{"formula": "ordered W0.5Mo0.5Ru3", "sg": "P-6m2, no. 187", "xc": "MACE-MPA-0 (machine-learned potential)", "average volume per atom [Å³/atom]": 14.5}